DFT results

When Cr3Ir (Pm-3n, cubic) (no spin) is calculated with PBE, the shear modulus is 109 GPa and the Young's modulus is 289 GPa.

We ran r²SCAN on NaScO2 (P63/mmc, hexagonal) and found that its shear modulus is 60 GPa and its Young's modulus is 154 GPa.

When Ca3Al4B12 (I4/mmm, tetragonal) is calculated with r²SCAN, the shear modulus is 73 GPa and the Young's modulus is 182 GPa.

We ran r²SCAN on Li2ZrSb2 (P-3m1, trigonal) and found that its shear modulus is 29 GPa and its Young's modulus is 73 GPa.

When Ca3Ir2Zn2Si4 (Immm, orthorhombic) is calculated with r²SCAN, the shear modulus is 67 GPa and the Young's modulus is 165 GPa.

When Sc3Rh5In2 (R-3m, rhombohedral) is calculated with r²SCAN, the shear modulus is 76 GPa and the Young's modulus is 196 GPa.

We ran r²SCAN on barium hexafluoroplumbate (BaPbF6) (R-3m, rhombohedral) and found that its shear modulus is 22 GPa and its Young's modulus is 57 GPa.

When barium hexafluorostannate (BaSnF6) (R-3, rhombohedral) is calculated with r²SCAN, the shear modulus is 26 GPa and the Young's modulus is 65 GPa.

When thulium nickel borocarbide (TmNi2B2C) (I4/mmm, tetragonal) is calculated with PBE, the shear modulus is 75.3 GPa and the Young's modulus is 200 GPa.

We ran r²SCAN on sodium tetrahydrogallate (NaGaH4) (Cmcm, orthorhombic) and found that its shear modulus is 8.7 GPa and its Young's modulus is 22 GPa.

We ran r2SCAN+rVV10 on SrZnF4 (I41/a, tetragonal) and found that its shear modulus is 17 GPa and its Young's modulus is 47 GPa.

When KEuS2 (R-3m) is calculated with r2SCAN+rVV10, the shear modulus is 25.4 GPa and the Young's modulus is 63 GPa.

We ran r²SCAN on MgNiO2(OH)2 (Pm) (no spin) and found that its shear modulus is 100 GPa and its Young's modulus is 245 GPa.

We ran r2SCAN+rVV10 on ThBi2 (P4/nmm) and found that its shear modulus is 32 GPa and its Young's modulus is 84 GPa.

We ran r²SCAN on SrHgPb (P63mc, hexagonal) and found that its shear modulus is 23 GPa and its Young's modulus is 57 GPa.

When Gd3Ni2 (R-3, rhombohedral) is calculated with r²SCAN, the shear modulus is 15 GPa and the Young's modulus is 41 GPa.

When WBeB (Pnma, orthorhombic) is calculated with r²SCAN, the shear modulus is 187 GPa and the Young's modulus is 457 GPa.

We ran r2SCAN+rVV10 on Cs3CuPb2Ge2 (Pmmn, orthorhombic) and found that its shear modulus is 9 GPa and its Young's modulus is 22 GPa.

We ran r²SCAN on Pd2CuSn (P4/mmm) and found that its shear modulus is 49 GPa and its Young's modulus is 134 GPa.

We ran r²SCAN on LaThSi2 (Amm2, orthorhombic) and found that its shear modulus is 40 GPa and its Young's modulus is 102 GPa.

We ran PBE on Zr2ZnGa6 (Pmmm, orthorhombic) (no spin) and found that its shear modulus is 34 GPa and its Young's modulus is 90 GPa.

When Ni5Al3 (Im-3m, cubic) is calculated with r²SCAN, the shear modulus is 56.4 GPa and the Young's modulus is 154 GPa. In experiments on Ni5Al3 (Cmmm), the Young's modulus is 196 GPa.

We ran PBE on sodium thioarsenite (Na3AsS3) (R3c, rhombohedral) and found that its shear modulus is 7.7 GPa and its Young's modulus is 20 GPa.

We ran PBE on rhenium dioxide (ReO2) (Fm-3m, cubic) (no spin) and found that its shear modulus is 140 GPa and its Young's modulus is 365 GPa.